First-principles data

We ran r2SCAN+rVV10 on Sn2Ge2SeS5 (P21, no. 4) and found that its theoretical band gap is 1.6 eV.
We ran HSE06 on a Sc6Cu5Zn(010) slab (Cmmm, no. 65) (13.7 Å thick) and found that its theoretical band gap is 0.0 eV.